Calculated properties

According to a mean-field microkinetic model on r2SCAN+rVV10//rev-vdW-DF2 (worse than guessing on published processes), thermal ALD of Co on Co(0001) from Co(tmeda)Cl2, then O2, then NH3 (doses: 10 Pa for 2 s then 100 Pa for 10 s then 100 Pa for 10 s, with 5 s purges, tmeda: tetramethylethylenediamine) (remark: this model missed its lab check; depends on steps whose barriers are unknown; the model has no sink for the precursor's carbon, so any that stays limits growth; no growth of Co, with solid Co3O4 favoured; that may be false, as this functional puts deposition too far uphill) has a net number of Co atoms deposited per unit area per cycle at 100 °C of 0.00 atoms/nm² and a net number of Co atoms deposited per unit area per cycle at 200 °C of 0.00 atoms/nm².

At the level of a mean-field microkinetic model on rev-vdW-DF2 (worse than guessing on published processes), thermal ALD of CoSi2 on its own Si-terminated (111) face with the Co(iPr2AMD)2 half-cycle followed by the SiH3Cl half-cycle (doses: 10 Pa for 2 s then 100 Pa for 10 s, with 5 s purges, iPr-amd: N,N'-diisopropylacetamidinate) (remark: this model missed its lab check; growth from the precursor alone may be false; the precursor already loosens a ligand as it lands; the model has no sink for the precursor's carbon, so any that stays limits growth; some by-products' volatility is assumed; saturation is unsure, as dense layers rebuild the surface; unlimited, CVD-like growth from an endless supply of gas, with solid C favoured; not yet steady) shows a net number of Co atoms deposited per unit area per cycle at 300 °C of 0.86 atoms/nm², a net number of Si atoms deposited per unit area per cycle at 300 °C of 1.7 atoms/nm², a net number of Co atoms deposited per unit area per cycle at 400 °C of 2.4 atoms/nm² and a net number of Si atoms deposited per unit area per cycle at 400 °C of 4.8 atoms/nm².